Calculated properties

According to mBJ, orthorhombic perovskite cadmium metatitanate (No. 62) has a median of the optical transition energies of 6.166 eV.
According to PBEsol, ZnO (P3m1) (remark: doubtful: two programs disagree under PBEsol) has a median of the optical transition energies of 5.696 eV.
At the r2SCAN level, BaCu2GeS4 (I-42m) shows a median of the optical transition energies of 5.565 eV.
At the GW (G0W0 from HSE06) level, CSe (No. 62) (external pressure of 0.5 GPa) (remark: doubtful: the result may owe much to the strain of another method's geometry) shows a median of the optical transition energies of 8.145 eV.
According to r2SCAN, HfCaSe3 (No. 38) has a median of the optical transition energies of 3.562 eV.
According to PBEsol, CdNb2O6 (C2/m) (-3.6% biaxial strain in the (001) plane) has a median of the optical transition energies of 7.408 eV, a strain energy per atom of 24.10 meV atom⁻¹ and a mean in-plane normal stress in the tension-positive convention of -7.865 GPa.
At the AK13 level, MgAsP (C222) (+1.5% shear strain between [001] and [010]) shows a median of the optical transition energies of 5.083 eV.
At the SOGGA11 level, Ag3K3SbAs (No. 160) shows a median of the optical transition energies of 2.919 eV.
At the rev-vdW-DF2 level, SiH4 (silicon tetrahydride) (No. 15) shows a median of the optical transition energies of 8.340 eV.
According to r2SCAN, BiAsO4 (I41/amd) (on the lattice of BiTaO4) has a median of the optical transition energies of 6.675 eV.
According to PBEsol, LiTcO4 (Cmcm) (on the lattice of LiMnO4) has a median of the optical transition energies of 6.219 eV.
According to r2SCAN, ZrHfSi2C4 (No. 156) (+4.5% (0001) biaxial strain) has a median of the optical transition energies of 4.714 eV, a strain energy per atom of 49.56 meV atom⁻¹ and a mean in-plane normal stress in the tension-positive convention of 12.49 GPa.
At the HSE06+BSE level, Li9NS3 (No. 221) shows a median of the optical transition energies of 6.078 eV.
At the r²SCAN+D3(BJ) level, HRhS2 (Pmn21) shows a median of the optical transition energies of 2.452 eV.
At the mTASK level, Sn2Pb5S7 (No. 12) (external pressure of 2 GPa) shows a median of the optical transition energies of 3.872 eV.
At the G0W0+BSE level, Rb2TlPO4 (Imm2) (on the lattice of K2TlPO4) shows a median of the optical transition energies of 9.195 eV.
At the r2SCAN level, Al2Zn3S5Se (No. 146) (+3% biaxial (0001) strain at constant perpendicular cell length) shows a median of the optical transition energies of 6.757 eV, a strain energy per atom of 12.80 meV atom⁻¹ and a mean in-plane normal stress in the tension-positive convention of 3.198 GPa.
According to SOGGA, ordered Mg0.5Cd0.5Te (No. 38) (uniaxial [010] strain of +2%) has a median of the optical transition energies of 4.402 eV, a strain energy per atom of 0.870 meV atom⁻¹ and a uniaxial normal stress (compression negative) of 0.462 GPa.
According to PBEsol, Zn8S5Se2Te (No. 156) (+1.5% (0001) biaxial strain) has a median of the optical transition energies of 5.432 eV, a strain energy per atom of 3.560 meV atom⁻¹ and a mean in-plane normal stress in the tension-positive convention of 2.028 GPa.
At the TASK level, ordered Si0.5Sn0.5 (No. 216) shows a median of the optical transition energies of 3.989 eV.
At the r2SCAN level, ZnSiP2 (Pna21) (-1.5% uniaxial strain along [100]) shows a median of the optical transition energies of 4.849 eV, a strain energy per atom of 2.100 meV atom⁻¹ and a uniaxial normal stress (compression negative) of -2.385 GPa.
At the r2SCAN level, Rb2CsYF6 (Fm-3m) (remark: doubtful: two programs disagree under PBEsol) shows a median of the optical transition energies of 14.29 eV.
At the PBEsol level, ZrPbIn2O6 (No. 146) (keeping the Sc2PbZrO6 lattice) shows a median of the optical transition energies of 6.592 eV.
According to PBEsol, SrTa2O6 (strontium metatantalate) (No. 123) (+2% biaxial (001) strain at constant perpendicular cell length) has a median of the optical transition energies of 5.904 eV, a strain energy per atom of 15.90 meV atom⁻¹ and a mean in-plane normal stress in the tension-positive convention of 9.229 GPa.